Computed values

| Compound | Case | Functional | Mean distance from S to 3 Si neighbours (for the defect's S, 64-site cell, one k-point) [Å] | Net spin moment [μB] |
|---|---|---|---|---|
| elemental silicon (Si) | nearest-neighbor Te_Si–S_Si pair, +1 charge state, symmetry close to C3v | r2SCAN meta-GGA | 2.295 | 1 |